Task: estimate the r2SCAN meta-GGA result for an interstitial In atom in porous organosilicate glass (SiCOH) with two methyls per three Si atoms (total cell charge 0, mean over cells of the lowest-energy site) (remark: not checked against measurements; the glass is a bond-switching model).
Answer: solution energy (against bulk In) 2.00 eV and solution energy (against a free In atom) -0.39 eV

Q: What does ωB97M(2)//PBE0-D3(BJ) give for the gas-phase reaction Pd(acnac)2 → Pd(acnac) + acnac (acnac: 4-methylamino-3-penten-2-onato) (remark: not checked against measurements)?
A: The bond dissociation enthalpy at 298 K is 384.0 kJ/mol.

Task: estimate the PBEsol ΔSCF on r²SCAN+rVV10 geometries result for a Si atom (in C4H12NSi; bonded to 2 H and N, and to O of the surface) of reacted SiH3(NEt2) (split into C4H12NSi (on Al and O) and H (on Al)) on bare (0001) surface of α-Al2O3 (adsorption density 0.73 nm⁻²) (remark: not checked against measurements; other products may be lower).
Answer: core-level Si 2p3/2 binding-energy shift (relative to Si bonded to 3 H and N in gaseous SiH3(NEt2)) 0.34 eV

Q: What does rev-vdW-DF2 give for the reaction Al(dmap)Cl* → Al(dmap)* + Cl* on Al/Ni-terminated NiAl(110) (dmap: 1-dimethylamino-2-propoxide) (remark: this method missed its lab check; the top lies below the separated reactants or products)?
A: The activation barrier from the adsorbed reactant is 0.66 eV.